ZrO2:Ca (Pca2₁, 3.12% cation-site substitution, 1.56% of O sites vacant for charge balance) (coherently strained (001) film, -3% biaxial, disorder represented by one Zr31CaO63 quasirandom cell, single ferroelectric domain, 1-axis long, 3-axis parallel to the fluorite-referenced polarization) was studied in LDA (remark: not checked against measurements), where its piezoelectric modulus e31 equals 0.31 C/m², its piezoelectric modulus e32 equals -2.35 C/m², its piezoelectric modulus e15 equals 0.16 C/m² and its piezoelectric modulus e24 equals 0.98 C/m².

Within RPBE, Al solute at the Σ13 (320)/[001] symmetrical tilt grain boundary of fcc Cu (one impurity atom per 0.69 nm²) (remark: the same calculation in r2SCAN missed its lab check) is found to have a minimum segregation energy over all sites, relative to a substitutional site in bulk Cu (negative if bound) of -0.12 eV.